DFT-PBE gives a (110) surface slab of SnPd2Li (~9 Å thick, outermost Sn replaced by Ga) a work function of 4.2 eV.